SnSi9 (No. 82) | GFN1-xTB (tight binding) | volume per atom: 22.7 Å³/atom